According to ωB97M-V/SMD//B3LYP-D4 with no outer waters, the aqueous conversion of [Cu(C4H13N3)(H2O)]⁺ (roughly tetrahedral, singlet, ligand bound by 3 amine N) to [Cu(C4H13N3)]⁺ (T-shaped, singlet, ligand bound by 3 amine N) (balanced by liquid water; ligand, in any protonation state: diethylenetriamine) (remark: not checked against measurements) has a ΔG°(25 °C) of -6.7 kJ/mol.
At the PBE0-D3(BJ)/SMD//B3LYP-D4 with no outer waters level, the aqueous conversion of [La(C6H5O7)(H2O)6] (tricapped trigonal prismatic, singlet, ligand bound by 3 carboxyl O, protonated at alcohol O) to [La(C6H5O7)(H2O)6] (tricapped trigonal prismatic, singlet, ligand bound by 1 alcohol OH and 2 carboxyl O, protonated at coordinated alcohol O) (ligand, in any protonation state: citrate) (remark: not checked against measurements) shows a ΔG°(25 °C) of -18.5 kJ/mol.
According to PBE0-D3(BJ)/SMD//B3LYP-D4 with no outer waters, the aqueous conversion of [Zn(C2H6O7P2)(H2O)4] (octahedral, singlet, ligand bound by 2 phosphoryl O, protonated at alcohol O and phosphoryl O ×2) to [Zn(C2H6O7P2)(H2O)3] (trigonal bipyramidal, singlet, ligand bound by 2 phosphoryl O, protonated at alcohol O and phosphoryl O ×2) (balanced by liquid water; ligand, in any protonation state: 1-hydroxyethane-1,1-diphosphonate) (remark: not checked against measurements) has a ΔG°(25 °C) of -6.2 kJ/mol.
According to PBE0-D3(BJ)/SMD//B3LYP-D4 with no outer waters, the aqueous conversion of [Ag(C2O4)(H2O)2]⁻ (roughly tetrahedral, singlet, ligand bound by 2 carboxyl O) to [Ag(C2O4)(H2O)]⁻ (T-shaped, singlet, ligand bound by 2 carboxyl O) (balanced by liquid water; ligand, in any protonation state: oxalate) (remark: not checked against measurements) has a ΔG°(25 °C) of -1.0 kJ/mol.
According to LC-ωPBE-D3(BJ)/SMD//B3LYP-D4 with no outer waters, the aqueous conversion of [NiCl2(H2O)4]⁺ (octahedral, doublet) to [NiCl2(H2O)3]⁺ (square pyramidal, quartet) (liquid water as the balancing species) (remark: not checked against measurements; spin-contaminated) has a ΔG°(25 °C) of 38.0 kJ/mol.
According to r2SCAN-D4/SMD//B3LYP-D4 with no outer waters, the aqueous conversion of [Pb(C2H3N3)(H2O)5]²⁺ (distorted pentagonal pyramidal, singlet, ligand bound by 1 ring N, protonated at ring N) to [Pb(C2H3N3)(H2O)3]²⁺ (seesaw, singlet, ligand bound by 1 ring N, protonated at ring N) (balanced by liquid water; ligand, in any protonation state: 1,2,4-triazole) (remark: not checked against measurements) has a ΔG°(25 °C) of -4.9 kJ/mol.
At the PBE0-D3(BJ)/SMD//B3LYP-D4 with no outer waters level, the aqueous conversion of [TiO(NO3)(OH)(H2O)3] (distorted octahedral, singlet, ligand bound by 1 O) to [TiO(NO3)(OH)(H2O)2] (octahedral, singlet, ligand bound by 2 O) (balanced by liquid water; ligand, in any protonation state: nitrate) (remark: not checked against measurements) shows a ΔG°(25 °C) of -4.0 kJ/mol.
According to ωB97M-V/SMD//B3LYP-D4 with 12 explicit outer waters and a learned potential's vibrations, the aqueous conversion of [TiO(C4H6O6)(H2O)4]²⁺ (octahedral, singlet, ligand bound by 1 carboxyl O, protonated at alcohol O ×2 and carboxyl O ×2) to [Ti(C4H5O6)(OH)(H2O)3]²⁺ (octahedral, singlet, ligand bound by 1 alcohol O and 1 carboxyl O, protonated at alcohol O and carboxyl O ×2) (balanced by liquid water; ligand, in any protonation state: L-tartrate) (remark: not checked against measurements; unsure by about 10 kJ/mol) has a ΔG°(25 °C) of 1.0 kJ/mol.
At the LC-ωPBE-D3(BJ)/SMD//B3LYP-D4 with no outer waters level, the aqueous conversion of [Hf(HPO4)(H2O)6]²⁺ (dodecahedral, singlet, ligand bound by 2 phosphoryl O, protonated at phosphoryl O) to [Hf(HPO4)(H2O)7]²⁺ (tricapped trigonal prismatic, singlet, ligand bound by 2 phosphoryl O, protonated at phosphoryl O) (balanced by liquid water; ligand, in any protonation state: phosphate) (remark: not checked against measurements) shows a ΔG°(25 °C) of 36.5 kJ/mol.
At the PBE0-D3(BJ)/SMD//B3LYP-D4 with no outer waters level, the aqueous conversion of [Zn(HO2)2(H2O)3] (trigonal bipyramidal, singlet, ligand bound by 2 O, protonated at O ×2) to [Zn(HO2)2(H2O)2] (tetrahedral, singlet, ligand bound by 2 O, protonated at O ×2) (balanced by liquid water; ligand, in any protonation state: peroxide) (remark: not checked against measurements) shows a ΔG°(25 °C) of -1.0 kJ/mol.
According to LC-ωPBE-D3(BJ)/SMD//B3LYP-D4 with no outer waters, the aqueous conversion of [Zn(CH5N)(H2O)5]²⁺ (octahedral, singlet, ligand bound by 1 amine N) to [Zn(CH5N)(H2O)4]²⁺ (trigonal bipyramidal, singlet, ligand bound by 1 amine N) (balanced by liquid water; ligand, in any protonation state: methylamine) (remark: not checked against measurements) has a ΔG°(25 °C) of -2.4 kJ/mol.
At the LC-ωPBE-D3(BJ)/SMD//B3LYP-D4 with no outer waters level, the aqueous conversion of [Ga(C4H4O6)(H2O)4]⁺ (octahedral, singlet, ligand bound by 1 alcohol O and 1 carboxyl O, protonated at alcohol O and carboxyl O) to [Ga(C4H4O6)(H2O)3]⁺ (octahedral, singlet, ligand bound by 1 alcohol OH and 2 carboxyl O, protonated at alcohol O and coordinated alcohol O) (balanced by liquid water; ligand, in any protonation state: L-tartrate) (remark: not checked against measurements) shows a ΔG°(25 °C) of -0.3 kJ/mol.
At the r2SCAN-D4/SMD//B3LYP-D4 with no outer waters level, the aqueous conversion of [In(NH3)(H2O)5]³⁺ (octahedral, singlet) to [In(NH3)(H2O)6]³⁺ (pentagonal bipyramidal, singlet) (liquid water as the balancing species) (remark: not checked against measurements) shows a ΔG°(25 °C) of 15.0 kJ/mol.
According to PBE0-D3(BJ)/SMD//B3LYP-D4 with no outer waters, the aqueous conversion of [Cu(NH2OH)(H2O)3]⁺ (roughly seesaw, singlet, ligand bound by 1 amine N, protonated at O on N) to [Cu(NH2OH)(H2O)]⁺ (linear, singlet, ligand bound by 1 amine N, protonated at O on N) (balanced by liquid water; ligand, in any protonation state: hydroxylamine) (remark: not checked against measurements) has a ΔG°(25 °C) of -4.9 kJ/mol.
At the PBE0-D3(BJ)/SMD//B3LYP-D4 with no outer waters level, the aqueous conversion of [TaO(C2HO4)(C2O4)(H2O)2] (pentagonal bipyramidal, singlet, ligand bound by 4 carboxyl O, protonated at carboxyl O) to [Ta(C2O4)2(OH)(H2O)] (octahedral, singlet, ligand bound by 4 carboxyl O) (balanced by liquid water; ligand, in any protonation state: oxalate) (remark: not checked against measurements) shows a ΔG°(25 °C) of -6.8 kJ/mol.
At the r2SCAN-D4/SMD//B3LYP-D4 with no outer waters level, the aqueous conversion of [Ni(NO3)3(H2O)3]⁻ (octahedral, triplet, ligand bound by 3 O) to [Ni(NO3)3(H2O)]⁻ (octahedral, triplet, ligand bound by 5 O) (balanced by liquid water; ligand, in any protonation state: nitrate) (remark: not checked against measurements) shows a ΔG°(25 °C) of 7.0 kJ/mol.
According to LC-ωPBE-D3(BJ)/SMD//B3LYP-D4 with no outer waters, the aqueous conversion of [Ba(C2H4NO2)(H2O)8]⁺ (distorted tricapped trigonal prismatic, singlet, ligand bound by 1 carboxyl O) to [Ba(C2H4NO2)(H2O)9]⁺ (bicapped square antiprismatic, singlet, ligand bound by 1 carboxyl O) (balanced by liquid water; ligand, in any protonation state: glycinate) (remark: not checked against measurements) has a ΔG°(25 °C) of 33.4 kJ/mol.
According to PBE0-D3(BJ)/SMD//B3LYP-D4 with no outer waters, the aqueous conversion of [Cu(CHO2)(H2O)5]⁺ (octahedral, doublet, ligand bound by 1 carboxyl O) to [Cu(CHO2)(H2O)4]⁺ (square pyramidal, doublet, ligand bound by 1 carboxyl O) (balanced by liquid water; ligand, in any protonation state: formate) (remark: not checked against measurements) has a ΔG°(25 °C) of -3.3 kJ/mol.
At the ωB97M-V/SMD//B3LYP-D4 with no outer waters level, the aqueous conversion of [CoCl4(H2O)2]⁻ (octahedral, singlet) to [CoCl4(H2O)]⁻ (trigonal bipyramidal, quintet) (balanced by liquid water) (remark: not checked against measurements; a closed shell was kept, though an open one is lower; a structure keeps a stray imaginary mode) shows a ΔG°(25 °C) of 4.7 kJ/mol.
According to LC-ωPBE-D3(BJ)/SMD//B3LYP-D4 with no outer waters, the aqueous conversion of [Fe(C4H4O6)(H2O)3] (octahedral, quintet, ligand bound by 1 alcohol OH and 2 carboxyl O, protonated at alcohol O and coordinated alcohol O) to [Fe(C4H4O6)(H2O)5] (octahedral, quintet, ligand bound by 1 carboxyl O, protonated at alcohol O ×2) (balanced by liquid water; ligand, in any protonation state: L-tartrate) (remark: not checked against measurements) has a ΔG°(25 °C) of 15.7 kJ/mol.
According to LC-ωPBE-D3(BJ)/SMD//B3LYP-D4 with no outer waters, the aqueous conversion of [Sc(NH3)(H2O)7]³⁺ (square antiprismatic, singlet) to [Sc(NH3)(H2O)6]³⁺ (capped trigonal prismatic, singlet) (liquid water as the balancing species) (remark: not checked against measurements) has a ΔG°(25 °C) of -13.3 kJ/mol.
At the PBE0-D3(BJ)/SMD//B3LYP-D4 with no outer waters level, the aqueous conversion of [Hf(HPO4)(OH)2(H2O)3] (pentagonal bipyramidal, singlet, ligand bound by 2 phosphoryl O, protonated at phosphoryl O) to [Hf(HPO4)(OH)2(H2O)3] (octahedral, singlet, ligand bound by 1 phosphoryl O, protonated at phosphoryl O) (ligand, in any protonation state: phosphate) (remark: not checked against measurements) shows a ΔG°(25 °C) of 0.7 kJ/mol.
At the ωB97M-V/SMD//B3LYP-D4 with no outer waters level, the aqueous conversion of [MoO2(C2O4)(H2O)2] (distorted octahedral, singlet, ligand bound by 2 carboxyl O) to [MoO2(C2HO4)(OH)(H2O)2] (octahedral, singlet, ligand bound by 1 carboxyl O, protonated at carboxyl O) (balanced by liquid water; ligand, in any protonation state: oxalate) (remark: not checked against measurements) shows a ΔG°(25 °C) of 12.6 kJ/mol.
According to PBE0-D3(BJ)/SMD//B3LYP-D4 with no outer waters, the aqueous conversion of [WO2(C2HO4)(C2H2O4)(OH)(H2O)] (distorted octahedral, singlet, ligand bound by 2 carboxyl O, protonated at carboxyl O ×3) to [WO2(C2HO4)(C2H2O4)(OH)] (octahedral, singlet, ligand bound by 3 carboxyl O, protonated at carboxyl O ×3) (balanced by liquid water; ligand, in any protonation state: oxalate) (remark: not checked against measurements) has a ΔG°(25 °C) of -6.9 kJ/mol.